DFT results

According to RPBE//rev-vdW-DF2, the reaction Co(CH2CHCH2)(CO)3(g) + 1/2 CH3CH(CH3)OH(g) → Co(s) + 1/2 CH3C(CH3)O(g) + 3/2 CH2CCH2(g) + 3/2 CO2(g) (remark: this method missed its lab check, putting depositions too far uphill) has an electronic energy of reaction of 0.97 eV, a Gibbs free energy of reaction at 200 °C and 1 bar partial pressure of each gas of -0.50 eV, a Gibbs free energy of reaction at 300 °C and 1 bar partial pressure of each gas of -0.77 eV and a Gibbs free energy of reaction at 400 °C and 1 bar partial pressure of each gas of -1.04 eV. According to optB88-vdW//rev-vdW-DF2, the tungsten film growth reaction WF6(g) + 3 CH3CH(CH3)OH(g) → W(s) + 3 CH3C(CH3)O(g) + 6 HF(g) (remark: this method missed its lab check, putting depositions too far uphill) has an electronic energy of reaction of 5.31 eV, a Gibbs free energy of reaction at 200 °C and 1 bar partial pressure of each gas of 1.27 eV, a Gibbs free energy of reaction at 300 °C and 1 bar partial pressure of each gas of 0.51 eV and a Gibbs free energy of reaction at 400 °C and 1 bar partial pressure of each gas of -0.25 eV.